First-principles data

v2-sregTM run on Ni-Zn-In compound Ni6ZnIn in P-6m2 finished: magnetic moment per atom = 0.26 Bohr magnetons per atom
RPA@r2SCAN run on GeNaP in P63mc finished: ΔE_f = -0.37 eV atom⁻¹
r2SCAN+rVV10 run on manganese titanium aluminum sulfide (Mn2Ti3AlS8) in R-3m finished: ΔE_f = -1.46 eV atom⁻¹
HSE06+D3 run on hafnium tin sulfide (HfSnS4) in C2/m finished: smallest first-neighbour distance of tin = 2.538 Å, largest Sn–ligand distance in the first coordination shell = 2.597 Å
PBEsol run on C2CaO6Sn in R-3, under biaxial strain of +3% in the (0001) plane finished: energy relative to the unstrained structure = 7.451 meV/atom, mean in-plane normal stress in the tension-positive convention = 3.161 GPa
CHGNet 0.3.0 (machine-learned potential) run on CdNiOS in P4/nmm finished: lowest Γ-point phonon frequency excluding acoustic modes (imaginary reported as negative) = -41.70 cm⁻¹
MS0 run on Hf2Ni2Si6VW in Cm (remark: doubtful: the average over energy may be far from the value at the Fermi level itself, and can even change the other way) finished: mean density of states in a window of roughly ±0.4 eV centred on E_F = 0.455 states/eV per atom
PBEsol run on Ba2AlGaSn2H2 in P3m1, +0.75% uniaxial strain along [0001] (remark: doubtful) finished: effective mass of electrons = 0.08 m_e